DFT results

Crystal  Case  Functional  Remark  Result
amorphous gallium-zinc oxide (1:2 Ga:Zn)  O atom (neighbours Ga at 1.89 Å (which has 4 O), Ga at 1.90 Å (5 O), Zn at 2.01 Å (4 O), Zn at 2.45 Å (5 O)), defect-free, quenched sample 1  r2SCAN meta-GGA  not checked against measurements; a learned potential made the glass  initial-state chemical shift of the O 1s binding energy from its mean in the defect-free film 0.01 eV
amorphous In-Ga-Zn-O (In:Ga:Zn = 4:2:3)  O atom (of a hydroxyl; neighbours In at 2.23 Å (which has 5 O), In at 2.26 Å (6 O), In at 2.31 Å (5 O); H at 0.995 Å; 1.0 Å from the defect) at interstitial H (charge +1; as a hydroxyl; nearest metals In at 2.6 Å, In at 2.6 Å, In at 2.7 Å, Ga at 2.8 Å and In at 3.0 Å)  r2SCAN meta-GGA  not checked against measurements; a learned potential made the glass; without the cell's charged background, about 0.2 eV higher per unit of positive charge; with the core hole its sign may differ  initial-state chemical shift of the O 1s binding energy from its mean in the defect-free film 0.96 eV; ΔE_B(O 1s, initial state) with respect to the same site in the defect-free cell 1.55 eV
amorphous indium-zinc oxide (2:1 In:Zn)  O atom (bonded to 2 In and 2 Zn; 3.95 Å from the defect) at an O vacancy holding one H (charge +1; as H on metal; the missing O was bonded to 2 In and 2 Zn; nearest metals In at 2.1 Å, Zn at 2.2 Å, Zn at 2.6 Å, In at 2.6 Å and Zn at 3.3 Å)  r2SCAN meta-GGA  not checked against measurements; a learned potential made the glass; without the cell's charged background, about 0.2 eV higher per unit of positive charge; with the core hole its sign may differ  initial-state chemical shift of the O 1s binding energy from its mean in the defect-free film 0.46 eV; ΔE_B(O 1s, initial state) with respect to the same site in the defect-free cell 0.21 eV
low-density amorphous InGaZnO4 (5.24 g/cm³)  O atom (bonded to 1 In, 1 Ga and 1 Zn; 2.15 Å from the defect) at interstitial H (charge -1; as a hydroxyl; nearest metals In at 2.5 Å, In at 2.7 Å, Zn at 2.8 Å, In at 2.8 Å and In at 3.1 Å)  r2SCAN meta-GGA  not checked against measurements; a learned potential made the glass; metals trap two of the electrons, and in HSE06 such forms are almost never as stable as charge +1; includes a lasting rearrangement of the glass; without the cell's charged background, about 0.2 eV higher per unit of positive charge; with the core hole its sign may differ  initial-state chemical shift of the O 1s binding energy from its mean in the defect-free film -0.10 eV; ΔE_B(O 1s, initial state) with respect to the same site in the defect-free cell -0.49 eV
non-crystalline Ga2O3  O atom (bonded to 4 Ga; 3.82 Å from the defect) at an O vacancy (charge 0; the missing O was bonded to 2 Ga; nearest metals Ga at 1.3 Å, Ga at 1.6 Å, Ga at 3.0 Å, Ga at 3.5 Å and Ga at 3.7 Å)  r2SCAN meta-GGA  not checked against measurements; a learned potential made the glass; includes a lasting rearrangement of the glass; with the core hole its sign may differ  initial-state chemical shift of the O 1s binding energy from its mean in the defect-free film -0.63 eV; ΔE_B(O 1s, initial state) with respect to the same site in the defect-free cell -0.20 eV
amorphous In-Ga-Zn-O (In:Ga:Zn = 1:1:2)  O atom (bonded to 2 In and 2 Zn; 3.24 Å from the defect) at an O vacancy (charge +2; the missing O was bonded to 2 In and 2 Zn; nearest metals In at 2.0 Å, Zn at 2.4 Å, In at 2.5 Å, Zn at 3.2 Å and Zn at 3.3 Å)  r2SCAN meta-GGA  not checked against measurements; a learned potential made the glass; includes a lasting rearrangement of the glass; without the cell's charged background, about 0.2 eV higher per unit of positive charge; with the core hole its sign may differ  initial-state chemical shift of the O 1s binding energy from its mean in the defect-free film 0.13 eV; ΔE_B(O 1s, initial state) with respect to the same site in the defect-free cell 0.23 eV
amorphous gallium-zinc oxide (5:1 Ga:Zn)  O atom (of a hydroxyl; neighbours Ga at 1.88 Å (which has 5 O), Zn at 2.20 Å (5 O); H at 0.964 Å; 0.96 Å from the defect) at interstitial H (charge -1; as a hydroxyl; nearest metals Ga at 2.6 Å, Zn at 2.7 Å, Ga at 3.1 Å, Ga at 3.2 Å and Ga at 3.3 Å)  r2SCAN meta-GGA  not checked against measurements; a learned potential made the glass; metals trap two of the electrons, and in HSE06 such forms are almost never as stable as charge +1; includes a lasting rearrangement of the glass; without the cell's charged background, about 0.2 eV higher per unit of positive charge; with the core hole its sign may differ  initial-state chemical shift of the O 1s binding energy from its mean in the defect-free film -0.67 eV; ΔE_B(O 1s, initial state) with respect to the same site in the defect-free cell 0.24 eV
amorphous In-Ga-Zn-O (In:Ga:Zn = 3:1:2)  O atom (bonded to 2 In and 2 Zn; 3.38 Å from the defect) at an O vacancy (charge +2; the missing O was bonded to 1 In, 1 Ga and 2 Zn; nearest metals Zn at 2.6 Å, Zn at 2.9 Å, Ga at 3.1 Å, In at 3.1 Å and In at 3.4 Å)  r2SCAN meta-GGA  not checked against measurements; a learned potential made the glass; includes a lasting rearrangement of the glass; without the cell's charged background, about 0.2 eV higher per unit of positive charge; with the core hole its sign may differ  initial-state chemical shift of the O 1s binding energy from its mean in the defect-free film 0.17 eV; ΔE_B(O 1s, initial state) with respect to the same site in the defect-free cell 0.32 eV
non-crystalline In2O3  O atom (bonded to 5 In; to 4 In without the defect; 3.98 Å from the defect) at interstitial H (charge +1; as a hydroxyl; nearest metals In at 2.6 Å, In at 2.6 Å, In at 2.9 Å, In at 3.0 Å and In at 3.2 Å)  r2SCAN meta-GGA  not checked against measurements; a learned potential made the glass; without the cell's charged background, about 0.2 eV higher per unit of positive charge; with the core hole its sign may differ  initial-state chemical shift of the O 1s binding energy from its mean in the defect-free film 0.18 eV; ΔE_B(O 1s, initial state) with respect to the same site in the defect-free cell 0.08 eV
amorphous In-Ga-Zn-O (In:Ga:Zn = 2:1:2)  O atom (bonded to 1 Ga and 3 Zn; 3.67 Å from the defect) at interstitial H (charge +1; as a hydroxyl; nearest metals Zn at 2.5 Å, Zn at 2.5 Å, Zn at 2.5 Å, In at 2.6 Å and In at 2.7 Å)  r2SCAN meta-GGA  not checked against measurements; a learned potential made the glass; the structure isn't a minimum in HSE06; without the cell's charged background, about 0.2 eV higher per unit of positive charge; with the core hole its sign may differ  initial-state chemical shift of the O 1s binding energy from its mean in the defect-free film 0.45 eV; ΔE_B(O 1s, initial state) with respect to the same site in the defect-free cell -0.15 eV
amorphous In-Ga-Zn-O (In:Ga:Zn = 10:1:1)  O atom (bonded to 4 In; 3.02 Å from the defect) at interstitial H (charge -1; as a hydroxyl; nearest metals In at 2.4 Å, In at 2.5 Å, In at 2.5 Å, In at 2.6 Å and In at 3.1 Å)  r2SCAN meta-GGA  not checked against measurements; a learned potential made the glass; it may ionize in a larger cell; metals trap two of the electrons, and in HSE06 such forms are almost never as stable as charge +1; includes a lasting rearrangement of the glass; without the cell's charged background, about 0.2 eV higher per unit of positive charge; with the core hole its sign may differ  initial-state chemical shift of the O 1s binding energy from its mean in the defect-free film 0.14 eV; ΔE_B(O 1s, initial state) with respect to the same site in the defect-free cell 0.00 eV
amorphous In-Ga-Zn-O (In:Ga:Zn = 5:1:6)  O atom (bonded to 2 In and 2 Zn; 2.91 Å from the defect) at an O vacancy holding two H (charge 0; as two H on metals; the missing O was bonded to 3 In; nearest metals In at 2.0 Å, In at 2.4 Å, In at 2.5 Å, In at 2.6 Å and In at 3.1 Å)  r2SCAN meta-GGA  not checked against measurements; a learned potential made the glass; includes a lasting rearrangement of the glass; with the core hole its sign may differ  initial-state chemical shift of the O 1s binding energy from its mean in the defect-free film -0.18 eV; ΔE_B(O 1s, initial state) with respect to the same site in the defect-free cell 0.03 eV